First-principles data

r2SCAN + a wind-force scattering model gives the jump of one host Ta atom into a neighboring Ta vacancy in Ta2Si (I4/mcm) (3.26 Å jump with fractional vector 0.5, 0.17, 0) (remark: this method missed its lab check; its sign is often wrong in transition metals) an electron-wind coefficient K = Z*_wind ρ for current along the jump (negative for a push along the electron flow) of -56 μΩ-cm. LAK on r2SCAN geometries gives an O atom (bonded to 2 In and 1 Ga; 3.27 Å from the defect) at interstitial H (charge -1; as H on metal; nearest metals Zn at 1.7 Å, Zn at 1.8 Å, Ga at 3.3 Å, In at 3.5 Å and In at 3.6 Å) in reduced-density amorphous InGaZnO4 (ρ = 5.24 g cm⁻³) (remark: such values missed their lab check; a learned potential made the glass; usually not the lowest form at this charge; includes a lasting rearrangement of the glass) a ¹⁷O quadrupolar coupling constant C_Q of 5.34 MHz. harmonic transition-state theory on optB88-vdW//rev-vdW-DF2 predicts that the formation of CH2* and OH* from CH2OH* on (021)-oriented C49-TiSi2 with silicon termination (axis convention a < c < b) (remark: the same calculation in rev-vdW-DF2 missed its lab check on barriers; the surface itself rearranges) has a log10 k_fwd (s⁻¹) at 200 °C of 5.0, a log10 k_fwd (s⁻¹) at 300 °C of 6.4, a log10 k_fwd (s⁻¹) at 400 °C of 7.4 and a log10 of the reverse rate coefficient in s⁻¹ per surface site at 300 °C, for unit coverages of the reacting species of -5.5. CCSD(T)//ωB97X-D3(BJ) gives O⁻ formation from gaseous MnOCl by electron-induced ion-pair dissociation, leaving MnCl⁺ (remark: not checked against measurements) a reaction threshold energy from thermochemistry at 0 K of 10.45 eV. PBEsol ΔSCF on r2SCAN+rVV10 geometries gives a B atom (bonded to 3 Cl, and to O of the surface) of intact adsorbed BCl3 on hydroxyl-covered monoclinic HfO2(-111) with OH densities of 2.3 nm⁻² (terminal) and 2.3 nm⁻² (bridging) (surface concentration Γ = 0.76 nm⁻²) (remark: not checked against measurements; a bond of the surface opens) a B 1s chemical shift referenced to the boron atom bonded to 3 Cl in the free BCl3 molecule of -2.12 eV. DFT-PBEsol gives randomly distributed substitutional Si on Ta sites in cubic Ta (Im-3m) (12.0 for every 100 atomic sites of the perfect crystal) a closest Si···Si contact of 2.65 angstrom, a d_min(Si–Ta) of 2.48 angstrom and a closest Ta···Ta contact of 2.64 angstrom. transition-state theory on r2SCAN+rVV10 gives the reaction Si2H5* + H* → SiH2* + SiH4(g) (elimination from an adsorbed fragment; the group's SiH3 leaves with the other site's H, and its Si atom bonds to that site) at the two atoms of one dimer (Si-Si2H5 and Si-H) on hydrogen-passivated (2×1) reconstruction of the silicon (001) surface, outside the reaction site (surface cell area 2.36 nm²) (remark: not checked against measurements) a log10(k/s⁻¹) at 400 °C of -4.8, a log10(k/s⁻¹) at 600 °C of -0.5, a log10(k/s⁻¹) at 800 °C of 2.3 and a log10(k/s⁻¹) at 1000 °C of 4.2. rev-vdW-DF2 predicts that SiCl2(ads) on Ir(111) (remark: this method missed its lab check) has a binding energy to the surface (negative if bound) of -3.54 eV and a formation energy relative to HCl(g), SiH4(g) and H2(g) of -3.74 eV. RPBE + transition-state theory with a kT/h prefactor gives a regular Al-O bond near the interface of Al2O3 on Ga-terminated GaAs(001) (1.2 Å into the amorphous Al2O3 from interface 1, the upper cation-terminated (001) face of GaAs against Al2O3, total charge 0, reaction: Al-O + H2 → Al-H + H-O) (remark: one path at one site in one model; not checked against measurements) a common logarithm of the forward rate coefficient in s⁻¹, with zero-point correction, at 125 °C of 0.2, a common logarithm of the forward rate coefficient in s⁻¹, with zero-point correction, at 400 °C of 5.6, a log10 of the ZPE-corrected reverse rate constant in s⁻¹ at 125 °C of 7.6 and a log10 of the ZPE-corrected reverse rate constant in s⁻¹ at 400 °C of 10.0. r2SCAN+rVV10 on rev-vdW-DF2 geometries gives an ordered monolayer of the thiol C11H22S (R-SH → RS* + H*, R = undec-10-enyl, H* on a surface anion) on clean (0001) facet of α-phase Al2O3 (remark: not checked against measurements; a small difference, which magnifies errors) a grafting energy per additional molecule between grafting densities of 2.56 and 3.41 nm⁻² (negative = favourable) of -2.0 eV and a grafting energy per additional molecule between grafting densities of 3.41 and 5.11 nm⁻² (negative = favourable) of -2.2 eV. optB88-vdW//rev-vdW-DF2 predicts that the reaction RuF5(g) + 5/6 (CH3)2NNH2(g) → Ru(s) + 5/3 HCN(g) + 5 HF(g) (remark: this method missed its lab check, putting depositions too far uphill) has an electronic energy of reaction of -1.67 eV, a reaction Gibbs energy at 200 °C with all gaseous species at partial pressures of 1 bar of -5.17 eV, a reaction Gibbs energy at 300 °C with all gaseous species at partial pressures of 1 bar of -5.83 eV and a reaction Gibbs energy at 400 °C with all gaseous species at partial pressures of 1 bar of -6.50 eV. r2SCAN+rVV10 gives SiCl4 adsorbed at the fluorinated (10-10) face of wurtzite ZnO, 11.9 F per square nanometre (molecular adsorption, coverage 0.75 nm⁻²) (remark: not checked against measurements; the surface is metastable, as it has a lower form; at best metastable, as a reacted form is lower in r2SCAN+rVV10) a ΔE_ads (negative means binding) of -0.54 eV. hybrid DFT (HSE06) predicts that interstitial H near the interface of amorphous HfO2 on amorphous In3GaZn2O8 (6.2 Å into the amorphous HfO2 from interface 2, bonded to 1 O at charge +1, bonded to 3 Hf at charge -1) (remark: one site in one model; the H stays a proton, with its electrons on the stack's own atoms; a charge may be bound only by the small cell) has a M_tot (spin) for charge state 0 of 1 μ_B, a minimum bond length at the H atom (H–O bond), charge state 0 of 1.045 angstrom, an IAO partial charge on H (charge state 0) of 0.22 e and a largest atomic Hirshfeld spin population, on Hf, charge state 0 of 0.24 μ_B. DFT (r2SCAN) gives slip on (011) with slip vector [100] in tetragonal MoSi2 (I4/mmm) (interlayer gap 1.00 Å at the cut, pre-stretched by 3% along the slip-plane normal, stress held constant and its work counted) a modulus of the Burgers vector for this slip of 3.202 angstrom. rev-vdW-DF2 predicts that a parallel bilayer of BN in Ab Ab stacking (at -1% biaxial strain, sites lettered from the bottom, anions in capitals) (remark: not checked against measurements; sensitive to the choice of valence shells) has an energy relative to Ab Bc stacking of 25.09 meV per unit cell and a vdW gap d_vdW (atomic plane to atomic plane) of 3.552 angstrom. DFT-PBEsol gives the band of the bend of H bonded to Ge and Si (the higher in wavenumber of 2 such; one mode per cell) at the reacting site after the step SiH3* → SiH* + H2(g) (at two bonded surface atoms (Ge-SiH3 and Ge-H)) on otherwise H-saturated Ge(110) surface (1.4 nm² supercell) (remark: the product may have lower forms) a harm. freq. of 826 cm⁻¹.